First-principles data

Calculations on Yb4Ru7Sb6 (space group Im-3m) with DFT (r2SCAN) yield a minimum ruthenium–antimony bond distance d_min of 2.71 Å and a minimum ytterbium–ruthenium bond distance d_min of 3.06 Å. Calculations on V3SIBr6 (space group Cm, No. 8) with r²SCAN+U+rVV10 yield a minimum vanadium–sulfur bond distance d_min of 2.34 Å, a minimum vanadium–bromine bond distance d_min of 2.52 Å and a minimum vanadium–iodine bond distance d_min of 2.82 Å. Calculations on CsVO2(NO3)2 (space group P2_12_12_1, No. 19) with DFT (r2SCAN) yield a minimum nitrogen–oxygen bond distance d_min of 1.22 Å, a minimum vanadium–oxygen bond distance d_min of 1.57 Å and a minimum cesium–oxygen bond distance d_min of 3.08 Å. With r²SCAN+rVV10, we obtain for the rubidium lanthanum yttrium sulfide Rb3La2YS6 (space group C2/m, No. 12) a minimum yttrium–sulfur bond distance d_min of 2.79 Å, a minimum lanthanum–sulfur bond distance d_min of 2.90 Å and a minimum rubidium–sulfur bond distance d_min of 3.31 Å.